When a Sn dopant on an In site (Sn_In) in tetragonal TiAgZnIn in #99 (1 out of 8) is calculated with PET-OMat-S (machine-learned potential), the substitution energy is 0.10 eV.
We ran PBEsol on the (110) tetragonal Hf4PdCu surface in #123 (6.7 Å thick film) and found that its surface energy is 2.07 J/m².
When the (0001) rhombohedral Ti3W4 surface in #166 (12.7 Å thick film) is calculated with EAM (force field), the surface energy is 3.50 J/m².
We ran r2SCAN on orthorhombic Ti2V2Cu in #69 and found that its lattice constant a is 4.308 Å, its lattice constant b is 4.304 Å, its lattice constant c is 15.47 Å, its density is 6.046 g/cm³, its mean distance to the nearest neighbour is 2.623 Å and its mean distance from Cu to its 8 nearest neighbours is 2.680 Å.
When a neutral Co-on-Si antisite (site 2 of 3) in Co2WSi3 in P-4m2 (24-atom cell) is calculated with PBEsol (remark: doubtful: the moment doesn't fit the electron count, so bands are partly filled on this k-mesh), the computed gap between filled and empty levels is 0.000 eV.
We ran HISS on a film, in (100) orientation, of HfZrMo (approx. thickness 8 Å, Sc instead of the outermost Zr) and found that its density of states within about 0.2 eV of the Fermi level is 0.773 states/eV per atom.
We ran BEEF-vdW on the (100) surface of ZrTi4Ir in C2/m (4.0 Å film) and found that its work function is 3.84 eV.
We ran r2SCAN on tetragonal Rh3Co5 in #119 and found that its volume is 12.3 Å³ per atom.
When a Se dopant on an Al site (Se_Al) in delafossite CuAlO2 in #166 (1 out of 7) is calculated with AM05 (remark: doubtful: it includes the strain energy of another functional's geometry), the substitution energy is 9.48 eV.
We ran PET-MAD-S 1.6 (machine-learned potential) on Zn substituting for Mg in BaCa2Mg in P4/mmm (1 in 8) and found that its substitution energy is -0.15 eV.
When Mg3Gd in Fm-3m is calculated with r2SCAN (remark: not the ground state), the energy of formation is -0.08 eV per atom.
When the (001) tetragonal Ba2AgO4 surface in #139 (6.4 Å thick film) is calculated with SevenNet-l3i5 (machine-learned potential), the surface energy is 0.34 J/m².